Computed values

With HSE06 + SOC, we obtain for conduction-band electrons in TaInSrO5 (C2/c, No. 15) a S (900 K, doping 1e+18 cm⁻³) of -544 μV/K, a S (900 K, doping 1e+19 cm⁻³) of -348 μV/K and a S (900 K, doping 1e+20 cm⁻³) of -165 μV/K.
With r2SCAN + SOC, we obtain for conduction-band electrons in monoclinic YO2H a S (900 K, doping 1e+18 cm⁻³) of -587 μV/K, a S (900 K, doping 1e+19 cm⁻³) of -391 μV/K, a S (900 K, doping 1e+20 cm⁻³) of -216 μV/K and a S (900 K, doping 1e+21 cm⁻³) of -135 μV/K.
With r2SCAN + SOC, we obtain for p-type carriers in ordered Mg0.5Zn0.5Se (Cm, No. 8) a S (900 K, doping 1e+18 cm⁻³) of 714 μV/K, a S (900 K, doping 1e+19 cm⁻³) of 516 μV/K, a S (900 K, doping 1e+20 cm⁻³) of 321 μV/K and a S (900 K, doping 1e+21 cm⁻³) of 149 μV/K.
Calculations on electrons in In2TeS2 (I41md) with HSE06 + SOC yield a S (900 K, doping 1e+18 cm⁻³) of -463 μV/K, a S (900 K, doping 1e+19 cm⁻³) of -270 μV/K and a S (900 K, doping 1e+20 cm⁻³) of -111 μV/K.
Calculations on p-type carriers in ordered Mg0.25Zn0.75F2 (Cm, No. 8) with HSE06 + SOC yield a S (900 K, doping 1e+18 cm⁻³) of 796 μV/K, a S (900 K, doping 1e+19 cm⁻³) of 598 μV/K, a S (900 K, doping 1e+20 cm⁻³) of 399 μV/K and a S (900 K, doping 1e+21 cm⁻³) of 203 μV/K.
Calculations on conduction-band electrons in RbLi2N3H6 (Cmcm, No. 63) with r2SCAN + SOC yield a S (900 K, doping 1e+18 cm⁻³) of -546 μV/K, a S (900 K, doping 1e+19 cm⁻³) of -349 μV/K and a S (900 K, doping 1e+20 cm⁻³) of -166 μV/K.
Calculations on conduction-band electrons in NbAl3Sr3Si2O14 (P321, No. 150) with HSE06 + SOC (remark: The electrons are so heavy that they may hop rather than move in bands, which the calculation assumes) yield a S (900 K, doping 1e+18 cm⁻³) of -812 μV/K, a S (900 K, doping 1e+19 cm⁻³) of -613 μV/K, a S (900 K, doping 1e+20 cm⁻³) of -414 μV/K and a S (900 K, doping 1e+21 cm⁻³) of -212 μV/K.
With r2SCAN + SOC, we obtain for conduction-band electrons in WO8P2 (C2/m, No. 12) a S (900 K, doping 1e+18 cm⁻³) of -770 μV/K, a S (900 K, doping 1e+19 cm⁻³) of -572 μV/K, a S (900 K, doping 1e+20 cm⁻³) of -373 μV/K and a S (900 K, doping 1e+21 cm⁻³) of -173 μV/K.
With HSE06 + SOC, we obtain for conduction-band electrons in BaGeN2 (Cmce, No. 64) a S (900 K, doping 1e+18 cm⁻³) of -541 μV/K, a S (900 K, doping 1e+19 cm⁻³) of -347 μV/K, a S (900 K, doping 1e+20 cm⁻³) of -184 μV/K and a S (900 K, doping 1e+21 cm⁻³) of -112 μV/K.
With HSE06 + SOC, we obtain for conduction-band electrons in RuAsP (Pmn21, No. 31) a S (900 K, doping 1e+18 cm⁻³) of -510 μV/K, a S (900 K, doping 1e+19 cm⁻³) of -458 μV/K, a S (900 K, doping 1e+20 cm⁻³) of -267 μV/K and a S (900 K, doping 1e+21 cm⁻³) of -112 μV/K.
With HSE06 + SOC, we obtain for p-type carriers in dolomite-type BaTiB2O6 (R-3, No. 148) a S (900 K, doping 1e+18 cm⁻³) of 766 μV/K, a S (900 K, doping 1e+19 cm⁻³) of 568 μV/K, a S (900 K, doping 1e+20 cm⁻³) of 370 μV/K and a S (900 K, doping 1e+21 cm⁻³) of 180 μV/K.
With r2SCAN + SOC, we obtain for conduction-band electrons in AuYSrSe3 (P21/m, No. 11) (remark: The undoped crystal's own electrons and holes change the coefficient by 10 μV/K or more up to 10¹⁸ per cm³ at 600 K and up to 10¹⁹ at 900 K, and the second set's often at heavier doping and lower temperature too. Those values hang on the gap, and on giving electrons and holes the same relaxation time. r2SCAN usually makes a gap too narrow. HSE06 gives these bands a gap of 0.91 eV) a S (900 K, doping 1e+18 cm⁻³) of -132 μV/K, a S (900 K, doping 1e+19 cm⁻³) of -232 μV/K and a S (900 K, doping 1e+20 cm⁻³) of -171 μV/K.
Calculations on p-type carriers in ScKH2As2O8 (C2/c, No. 15) with r2SCAN + SOC (remark: The holes are so heavy that they may hop rather than move in bands, which the calculation assumes) yield a S (900 K, doping 1e+18 cm⁻³) of 878 μV/K, a S (900 K, doping 1e+19 cm⁻³) of 680 μV/K, a S (900 K, doping 1e+20 cm⁻³) of 482 μV/K and a S (900 K, doping 1e+21 cm⁻³) of 284 μV/K.
With r2SCAN + SOC, we obtain for electrons in CuAuAl2O4 (P-6m2) (remark: The undoped crystal's own electrons and holes change the coefficient by 10 μV/K or more up to 10¹⁸ per cm³ at 900 K, and the second set's often at heavier doping and lower temperature too. Those values hang on the gap, and on giving electrons and holes the same relaxation time. r2SCAN usually makes a gap too narrow. HSE06 gives these bands a gap of 2.11 eV) a S (900 K, doping 1e+18 cm⁻³) of -619 μV/K, a S (900 K, doping 1e+19 cm⁻³) of -432 μV/K, a S (900 K, doping 1e+20 cm⁻³) of -239 μV/K and a S (900 K, doping 1e+21 cm⁻³) of -78 μV/K.
Calculations on p-type carriers in Zn4NaAs3 (R-3m, No. 166) with r2SCAN + SOC (remark: The undoped crystal's own electrons and holes change the coefficient by 10 μV/K or more up to 10¹⁹ per cm³ at 600 K and up to 10²⁰ at 900 K, and the second set's often at heavier doping and lower temperature too. Those values, of which some even have their sign reversed, hang on the gap, and on giving electrons and holes the same relaxation time. r2SCAN usually makes a gap too narrow. HSE06 gives these bands a gap of 0.66 eV) yield a S (900 K, doping 1e+18 cm⁻³) of -170 μV/K, a S (900 K, doping 1e+19 cm⁻³) of -81 μV/K, a S (900 K, doping 1e+20 cm⁻³) of 188 μV/K and a S (900 K, doping 1e+21 cm⁻³) of 87 μV/K.
With HSE06 + SOC, we obtain for p-type carriers in ZnBa3ON2 (P4/mmm, No. 123) a S (900 K, doping 1e+18 cm⁻³) of 739 μV/K, a S (900 K, doping 1e+19 cm⁻³) of 568 μV/K, a S (900 K, doping 1e+20 cm⁻³) of 373 μV/K and a S (900 K, doping 1e+21 cm⁻³) of 191 μV/K.
With HSE06 + SOC, we obtain for conduction-band electrons in Ba2SiP2 (P21/c, No. 14) a S (900 K, doping 1e+18 cm⁻³) of -453 μV/K, a S (900 K, doping 1e+19 cm⁻³) of -414 μV/K, a S (900 K, doping 1e+20 cm⁻³) of -227 μV/K and a S (900 K, doping 1e+21 cm⁻³) of -78 μV/K.
With HSE06 + SOC, we obtain for p-type carriers in Ca2BiO6As (Cmc21, No. 36) (remark: The holes are so heavy that they may hop rather than move in bands, which the calculation assumes) a S (900 K, doping 1e+18 cm⁻³) of 798 μV/K, a S (900 K, doping 1e+19 cm⁻³) of 600 μV/K, a S (900 K, doping 1e+20 cm⁻³) of 400 μV/K and a S (900 K, doping 1e+21 cm⁻³) of 195 μV/K.
With HSE06 + SOC, we obtain for conduction-band electrons in InBa2SbS5 (Cmc21, No. 36) a S (900 K, doping 1e+18 cm⁻³) of -675 μV/K, a S (900 K, doping 1e+19 cm⁻³) of -476 μV/K, a S (900 K, doping 1e+20 cm⁻³) of -279 μV/K and a S (900 K, doping 1e+21 cm⁻³) of -88 μV/K.
With r2SCAN + SOC, we obtain for conduction-band electrons in CuAg2AsS4 (I-4, No. 82) (remark: The undoped crystal's own electrons and holes change the coefficient by 10 μV/K or more up to 10¹⁸ per cm³ at 600 K and up to 10¹⁹ at 900 K, and the second set's often at heavier doping and lower temperature too. Those values hang on the gap, and on giving electrons and holes the same relaxation time. r2SCAN usually makes a gap too narrow. HSE06 gives these bands a gap of 1.34 eV) a S (900 K, doping 1e+18 cm⁻³) of -214 μV/K, a S (900 K, doping 1e+19 cm⁻³) of -281 μV/K, a S (900 K, doping 1e+20 cm⁻³) of -187 μV/K and a S (900 K, doping 1e+21 cm⁻³) of -104 μV/K.
Calculations on conduction-band electrons in Nb2Mg2O7 (P-1, No. 2) with r2SCAN + SOC (remark: The electrons are so heavy that they may hop rather than move in bands, which the calculation assumes) yield a S (900 K, doping 1e+18 cm⁻³) of -805 μV/K, a S (900 K, doping 1e+19 cm⁻³) of -606 μV/K, a S (900 K, doping 1e+20 cm⁻³) of -408 μV/K and a S (900 K, doping 1e+21 cm⁻³) of -210 μV/K.
With HSE06 + SOC, we obtain for p-type carriers in MgP2 (Cmce, No. 64) a S (900 K, doping 1e+18 cm⁻³) of 625 μV/K, a S (900 K, doping 1e+19 cm⁻³) of 428 μV/K, a S (900 K, doping 1e+20 cm⁻³) of 241 μV/K and a S (900 K, doping 1e+21 cm⁻³) of 114 μV/K.
Calculations on conduction-band electrons in Zr7Sr2O16 (R-3, No. 148) with r2SCAN + SOC yield a S (900 K, doping 1e+18 cm⁻³) of -842 μV/K, a S (900 K, doping 1e+19 cm⁻³) of -644 μV/K, a S (900 K, doping 1e+20 cm⁻³) of -445 μV/K and a S (900 K, doping 1e+21 cm⁻³) of -247 μV/K.
Calculations on p-type carriers in ordered Hf0.875Zr0.125O2 (P1, No. 1) with HSE06 + SOC yield a S (900 K, doping 1e+18 cm⁻³) of 809 μV/K, a S (900 K, doping 1e+19 cm⁻³) of 610 μV/K, a S (900 K, doping 1e+20 cm⁻³) of 413 μV/K and a S (900 K, doping 1e+21 cm⁻³) of 221 μV/K.
With HSE06 + SOC, we obtain for p-type carriers in Al2Cu2SeS3 (C2, No. 5) a S (900 K, doping 1e+18 cm⁻³) of 770 μV/K, a S (900 K, doping 1e+19 cm⁻³) of 572 μV/K, a S (900 K, doping 1e+20 cm⁻³) of 378 μV/K and a S (900 K, doping 1e+21 cm⁻³) of 204 μV/K.
Calculations on p-type carriers in W2InNaO8 (P2/c, No. 13) with HSE06 + SOC yield a S (900 K, doping 1e+18 cm⁻³) of 824 μV/K, a S (900 K, doping 1e+19 cm⁻³) of 626 μV/K, a S (900 K, doping 1e+20 cm⁻³) of 428 μV/K and a S (900 K, doping 1e+21 cm⁻³) of 233 μV/K.
Calculations on p-type carriers in AsP3 (Cm, No. 8) with HSE06 + SOC yield a S (900 K, doping 1e+18 cm⁻³) of -110 μV/K, a S (900 K, doping 1e+19 cm⁻³) of 221 μV/K, a S (900 K, doping 1e+20 cm⁻³) of 232 μV/K and a S (900 K, doping 1e+21 cm⁻³) of 70 μV/K.
With HSE06 + SOC, we obtain for conduction-band electrons in Y3LaO6 (C2, No. 5) a S (900 K, doping 1e+18 cm⁻³) of -564 μV/K, a S (900 K, doping 1e+19 cm⁻³) of -367 μV/K, a S (900 K, doping 1e+20 cm⁻³) of -180 μV/K and a S (900 K, doping 1e+21 cm⁻³) of -26 μV/K.
With r2SCAN + SOC, we obtain for p-type carriers in Ti3ZrBa4O12 (R-3m, No. 166) a S (900 K, doping 1e+18 cm⁻³) of 792 μV/K, a S (900 K, doping 1e+19 cm⁻³) of 594 μV/K, a S (900 K, doping 1e+20 cm⁻³) of 396 μV/K and a S (900 K, doping 1e+21 cm⁻³) of 208 μV/K.
Calculations on conduction-band electrons in Nb7TaLi8O24 (R3, No. 146) with r2SCAN + SOC yield a S (900 K, doping 1e+18 cm⁻³) of -841 μV/K, a S (900 K, doping 1e+19 cm⁻³) of -643 μV/K, a S (900 K, doping 1e+20 cm⁻³) of -444 μV/K and a S (900 K, doping 1e+21 cm⁻³) of -246 μV/K.
Calculations on conduction-band electrons in V4Ag2CaO12 (P4/nbm, No. 125) with r2SCAN + SOC (remark: The electrons are so heavy that they may hop rather than move in bands, which the calculation assumes) yield a S (900 K, doping 1e+18 cm⁻³) of -805 μV/K, a S (900 K, doping 1e+19 cm⁻³) of -606 μV/K, a S (900 K, doping 1e+20 cm⁻³) of -408 μV/K and a S (900 K, doping 1e+21 cm⁻³) of -208 μV/K.
With HSE06 + SOC, we obtain for electrons in Ba2SrO3 (Fddd) a S (900 K, doping 1e+18 cm⁻³) of -654 μV/K, a S (900 K, doping 1e+19 cm⁻³) of -456 μV/K, a S (900 K, doping 1e+20 cm⁻³) of -261 μV/K and a S (900 K, doping 1e+21 cm⁻³) of -90 μV/K.